Computed values

the dissociation of adsorbed Ti(C2H5)Cl3 into adsorbed TiCl3 and C2H5 on the Al-terminated Al3Ti(110) surface was studied in harmonic transition-state theory on optB88-vdW//rev-vdW-DF2 (remark: the same calculation in rev-vdW-DF2 missed its lab check on barriers), where its lg(k_fwd/s⁻¹) at 200 °C equals 7.1, its lg(k_fwd/s⁻¹) at 300 °C equals 8.4, its lg(k_fwd/s⁻¹) at 400 °C equals 9.2 and its lg(k_rev/s⁻¹) at 300 °C, site-normalised, unit coverages equals 9.5.
the reaction C2H4* → CH2CH* + H* on Ir(211) was studied in harmonic transition-state theory on optB88-vdW//rev-vdW-DF2 (remark: the same calculation in rev-vdW-DF2 missed its lab check on barriers), where its lg(k_fwd/s⁻¹) at 200 °C equals 10.1, its lg(k_fwd/s⁻¹) at 300 °C equals 10.6, its lg(k_fwd/s⁻¹) at 400 °C equals 10.9, its lg(k_rev/s⁻¹) at 300 °C, site-normalised, unit coverages equals 7.1 and its log10 of the probability of reaction per surface impingement from the gas at 300 °C equals 0.0.
Within harmonic transition-state theory on r2SCAN+rVV10//rev-vdW-DF2, Nb(CH3O)* + H* → Nb* + CH3OH* on an Si-terminated NbSi2(10-12) slab (remark: the same calculation in rev-vdW-DF2 missed its lab check on barriers; a much lower path may exist) is found to have a 200 °C forward rate constant per site at unit coverages, log10(k/s⁻¹) of -15.0, a 300 °C forward rate constant per site at unit coverages, log10(k/s⁻¹) of -10.3 and a 400 °C forward rate constant per site at unit coverages, log10(k/s⁻¹) of -6.9.
the elementary step CH3C(O)NCH* + O* → CH3C(O)NC* + OH* on Rh(111) was studied in harmonic transition-state theory on RPBE//rev-vdW-DF2, where its 200 °C forward rate constant per site at unit coverages, log10(k/s⁻¹) equals -0.8, its 300 °C forward rate constant per site at unit coverages, log10(k/s⁻¹) equals 1.8, its 400 °C forward rate constant per site at unit coverages, log10(k/s⁻¹) equals 3.7 and its lg(k_rev/s⁻¹) at 300 °C, site-normalised, unit coverages equals -1.3.
Within harmonic transition-state theory on r2SCAN+rVV10//rev-vdW-DF2, the reaction TiF* + H* → Ti* + HF* on Si/Ti-terminated C54-TiSi2(131) (axes a < b < c) (remark: the same calculation in rev-vdW-DF2 missed its lab check on barriers; only an estimate, as no saddle converged) is found to have a 200 °C forward rate constant per site at unit coverages, log10(k/s⁻¹) of -8.9, a 300 °C forward rate constant per site at unit coverages, log10(k/s⁻¹) of -4.9, a 400 °C forward rate constant per site at unit coverages, log10(k/s⁻¹) of -2.1 and a lg(k_rev/s⁻¹) at 300 °C, site-normalised, unit coverages of 13.1.
Within harmonic transition-state theory on optB88-vdW//rev-vdW-DF2, the dissociation of adsorbed CHCC into adsorbed CH and C2 on the Al-terminated RuAl(100) surface (remark: the same calculation in rev-vdW-DF2 missed its lab check on barriers) is found to have a lg(k_fwd/s⁻¹) at 200 °C of -8.0, a lg(k_fwd/s⁻¹) at 300 °C of -4.3, a lg(k_fwd/s⁻¹) at 400 °C of -1.7 and a lg(k_rev/s⁻¹) at 300 °C, site-normalised, unit coverages of 3.1.
the reaction Ru(cymene)(chd)* → Ru(chd)* + cymene* on Ru(0001) precovered with 10.1 H per nm² (1.59 nm² cell, chd: 1,3-cyclohexadiene, cymene: p-cymene) was studied in harmonic transition-state theory on r2SCAN+rVV10//rev-vdW-DF2 (remark: the same calculation in rev-vdW-DF2 missed its lab check on clean surfaces' barriers; the search may have missed a lower arrangement of the layer; the path may rise further; only an estimate, as no saddle converged; may be too fast, as any rise to the separated fragments isn't counted), where its lg(k_fwd/s⁻¹) at 200 °C equals 2.9, its lg(k_fwd/s⁻¹) at 300 °C equals 4.7 and its lg(k_fwd/s⁻¹) at 400 °C equals 5.9.
the reaction Sc(cyclo[C(CH2)CHCHCHCH])(MeCp)* → Sc(MeCp)* + cyclo[C(CH2)CHCHCHCH]* on Al/Sc-terminated Al3Sc(111) was studied in harmonic transition-state theory on r2SCAN+rVV10//rev-vdW-DF2 (remark: the same calculation in rev-vdW-DF2 missed its lab check on barriers; DFT didn't follow the whole path), where its lg(k_fwd/s⁻¹) at 200 °C equals 5.0, its lg(k_fwd/s⁻¹) at 300 °C equals 6.4, its lg(k_fwd/s⁻¹) at 400 °C equals 7.3 and its lg(k_rev/s⁻¹) at 300 °C, site-normalised, unit coverages equals 5.1.
Within harmonic transition-state theory on r2SCAN+rVV10//rev-vdW-DF2, the reaction Mo(C2H4)F4* → MoF4* + C2H4* on Mo(110) (remark: the same calculation in rev-vdW-DF2 missed its lab check on barriers; the saddle has no imaginary mode on a rigid slab) is found to have a lg(k_fwd/s⁻¹) at 200 °C of 6.0, a lg(k_fwd/s⁻¹) at 300 °C of 7.3, a lg(k_fwd/s⁻¹) at 400 °C of 8.1 and a lg(k_rev/s⁻¹) at 300 °C, site-normalised, unit coverages of 2.0.
Within harmonic transition-state theory on RPBE//rev-vdW-DF2, the reaction Al(CH3CH(CH2)CH3)* + H* → Al* + CH3CH(CH3)CH3* on Al-terminated Al3Ta(110) (remark: a lower minimum lies just before the saddle) is found to have a 200 °C forward rate constant per site at unit coverages, log10(k/s⁻¹) of -1.6, a 300 °C forward rate constant per site at unit coverages, log10(k/s⁻¹) of 1.0 and a 400 °C forward rate constant per site at unit coverages, log10(k/s⁻¹) of 2.8.
Within harmonic transition-state theory on RPBE//rev-vdW-DF2, the adsorbed-state conversion of Ti(NH3)Br2 into Ti(HBr)(NH2)Br on (100)-oriented TiN with nitrogen/titanium surface termination is found to have a lg(k_fwd/s⁻¹) at 200 °C of -2.4, a lg(k_fwd/s⁻¹) at 300 °C of 0.4, a lg(k_fwd/s⁻¹) at 400 °C of 2.3 and a log₁₀ of the backward rate constant kb (s⁻¹) at 300 °C of 11.8.
SiCH3* → CH3* + Si* on Co(0001) was studied in harmonic transition-state theory on rev-vdW-DF2 (remark: this method missed its lab check on barriers), where its lg(k_fwd/s⁻¹) at 200 °C equals -1.0, its lg(k_fwd/s⁻¹) at 300 °C equals 1.3, its lg(k_fwd/s⁻¹) at 400 °C equals 3.0 and its lg(k_rev/s⁻¹) at 300 °C, site-normalised, unit coverages equals 6.4.